DFT results

DFT-PBEsol run on GaIn4As4Sb (Imm2, no. 44), neutral arsenic vacancy (site 2 of 4), 30-atom supercell, referenced to the pure elements finished: ΔEf = 2.39 eV